Simulation summary

## TiHfB4 (space group P6/mmm)
r²SCAN results
ΔEf: -1.08 eV atom⁻¹